formula & functional & remark & relative enthalpy ΔH of the singlet TS in step 2 of 2 at 298 K (separated reactants as zero) [kJ/mol] \\
\hline
gas-phase protolysis Ti(NH2)CpCl2 + NH3 → Ti(NH2)2CpCl + HCl & r2SCAN-D4//ωB97X-D3(BJ) & the same calculation in ωB97M-V missed its lab check on activation energies & 66.4 \\